DFT results

GaP (gallium phosphide), interstitial arsenic atom / HSE06 (remark: the guest may have taken a host atom's site) / distance between As and its nearest neighbor Ga in the 0 charge state: 2.39 Å